Calculated properties

[optB88-vdW on rev-vdW-DF2 geometries] bare Ni(111), ordered monolayer of the phosphonic acid C8H19O3P (R-PO(OH)2 → RPO3H* + ½ H2, R = octyl), 3.21 molecules per nm², 1 per cell (remark: not checked against measurements; noisy by about 0.05 eV): φ (uncoated substrate) = 5.38 eV
[BEEF-vdW on rev-vdW-DF2 geometries] bare (111)-oriented iridium surface, ordered monolayer of the carboxylic acid C13H23F3O2 (R-COOH → RCOO* + ½ H2, R = 12,12,12-trifluorododecyl), coverage 3.14 molecules nm⁻², 1 per surface cell (remark: not checked against measurements): φ (uncoated substrate) = 5.72 eV
[optB88-vdW on rev-vdW-DF2 geometries] bare (111)-oriented platinum surface, ordered monolayer of the carboxylic acid C7HF5O2 (R-COOH → RCOO* + ½ H2, R = pentafluorophenyl), coverage 3 molecules nm⁻², 1 per surface cell (remark: not checked against measurements; noisy by about 0.05 eV): φ (uncoated substrate) = 6.00 eV
[optB88-vdW on rev-vdW-DF2 geometries] bare RuAl(110), ordered monolayer of the phosphonic acid C11H26NO3P (R-PO(OH)2 → RPO3H* + ½ H2, R = 11-aminoundecyl), 3.99 molecules per nm², 1 per cell (remark: not checked against measurements; r2SCAN+rVV10's magnetism here may be an artefact; noisy by about 0.05 eV): φ (uncoated substrate) = 4.91 eV
[r2SCAN+rVV10 on rev-vdW-DF2 geometries] bare (111)-oriented aluminum surface, ordered monolayer of the phosphonic acid C6H7O3P (R-PO(OH)2 → RPO3H* + ½ H2, R = phenyl), coverage 4.84 molecules nm⁻², 2 per surface cell (remark: not checked against measurements): φ (uncoated substrate) = 4.17 eV
[optB88-vdW on rev-vdW-DF2 geometries] bare (110)-oriented niobium surface, ordered monolayer of the amine C8H19N (R-NH2 → RNH2*, R = octyl), coverage 3.72 molecules nm⁻², 2 per surface cell (remark: not checked against measurements; noisy by about 0.05 eV): φ (uncoated substrate) = 4.70 eV
[optB88-vdW on rev-vdW-DF2 geometries] clean NiAl(110) surface, ordered monolayer of the amine C8H19N (R-NH2 → RNH2*, R = octyl), coverage 3.46 molecules nm⁻², 2 per surface cell (remark: not checked against measurements; noisy by about 0.05 eV): φ (uncoated substrate) = 4.89 eV
[r2SCAN+rVV10 on rev-vdW-DF2 geometries] bare (110)-oriented copper surface, ordered monolayer of the thiol C12H26S (R-SH → RS* + ½ H2, R = dodecyl), coverage 3.72 molecules nm⁻², 1 per surface cell (remark: not checked against measurements): φ (uncoated substrate) = 4.55 eV
[optB88-vdW on rev-vdW-DF2 geometries] bare (110)-oriented tantalum surface, ordered monolayer of the phosphonic acid C6H6F9O3P (R-PO(OH)2 → RPO3H* + ½ H2, R = 1H,1H,2H,2H-perfluorohexyl), coverage 3.72 molecules nm⁻², 2 per surface cell (remark: not checked against measurements; noisy by about 0.05 eV): φ (uncoated substrate) = 4.99 eV
[r2SCAN+rVV10 on rev-vdW-DF2 geometries] bare (110)-oriented molybdenum surface, ordered monolayer of the carboxylic acid C12H25NO2 (R-COOH → RCOO* + ½ H2, R = 11-aminoundecyl), coverage 4.09 molecules nm⁻², 2 per surface cell (remark: not checked against measurements): φ (uncoated substrate) = 4.77 eV
[BEEF-vdW on rev-vdW-DF2 geometries] bare Pd(111), ordered monolayer of the carboxylic acid C11H5F17O2 (R-COOH → RCOO* + ½ H2, R = 1H,1H,2H,2H-perfluorodecyl), 2.54 molecules per nm², 1 per cell (remark: not checked against measurements; r2SCAN+rVV10's magnetism here may be an artefact): φ (uncoated substrate) = 5.47 eV
[r2SCAN+rVV10 on rev-vdW-DF2 geometries] clean Ta-terminated θ-TaN(0001), ordered monolayer of the carboxylic acid C9H18O2 (R-COOH → RCOO* + ½ H2, R = octyl), coverage 4.48 molecules nm⁻², 1 per surface cell (remark: not checked against measurements): φ (uncoated substrate) = 5.25 eV
[r2SCAN+rVV10 on rev-vdW-DF2 geometries] bare RuO2(110), ordered monolayer of the sulfonic acid C8H18O3S (R-SO3H → RSO3* + H*, R = octyl, H* on a surface anion), 5.1 molecules per nm², 2 per cell (remark: not checked against measurements; r2SCAN+rVV10's magnetism here may be an artefact): φ (uncoated substrate) = 5.61 eV
[optB88-vdW on rev-vdW-DF2 geometries] bare Rh(111), ordered monolayer of the phosphonic acid C6H6F9O3P (R-PO(OH)2 → RPO3H* + ½ H2, R = 1H,1H,2H,2H-perfluorohexyl), 3.22 molecules per nm², 2 per cell (remark: not checked against measurements; noisy by about 0.05 eV): φ (uncoated substrate) = 5.47 eV
[r2SCAN+rVV10 on rev-vdW-DF2 geometries] bare Au(111), ordered monolayer of the amine C8H19N (R-NH2 → RNH2*, R = octyl), 5.49 molecules per nm², 2 per cell (remark: not checked against measurements; without the herringbone reconstruction): φ (uncoated substrate) = 5.28 eV